First-principles data

1. zinc-blende InP in F-43m, Be on In's site next to interstitial H, charge 0, C3v symmetry, local vibrational mode: the highest of 7 found about its light atoms, mainly a stretch of P-H: DFT-r2SCAN (remark: further local modes may be missing) share of the mode's kinetic energy (on the defect's H) 0.97, share of the mode's kinetic energy (on a P 1.42 Å from the defect's H) 0.03, angle of the motion from a ⟨111⟩ direction (for the defect's H) 0 degrees
2. β-Si₃N₄ in P6₃/m, No. 176, C incorporated on the Si sublattice neighboring the H interstitial, charge -3, C1 symmetry, local vibrational mode: the highest of 3 found about its light atoms, mainly a stretch of C-H: DFT-r2SCAN (remark: further local modes may be missing) share of the mode's kinetic energy (on the defect's H) 0.93, share of the mode's kinetic energy (on the defect's C) 0.07, angle of the motion from the c axis (for the defect's H) 64 degrees
3. alpha-Al₂O₃ in R3̄c, No. 167, C incorporated on the O sublattice neighboring Hf incorporated on the Al sublattice, charge -1, C1 symmetry, local vibrational mode: the 2nd highest of 2: DFT-r2SCAN share of the mode's kinetic energy (on the defect's C) 0.67, share of the mode's kinetic energy (on an Al 1.87 Å from the defect's C) 0.08, angle of the motion from the c axis (for the defect's C) 78 degrees
4. c-In₂O₃, C incorporated on the O sublattice neighboring Ge incorporated on the In sublattice, charge +3, C1 symmetry, local vibrational mode: the 3rd highest of 4: DFT-r2SCAN share of the mode's kinetic energy (on an O 1.29 Å from the defect's C) 0.42, share of the mode's kinetic energy (on an O 1.28 Å from the defect's C) 0.39, share of the mode's kinetic energy (on the defect's C) 0.18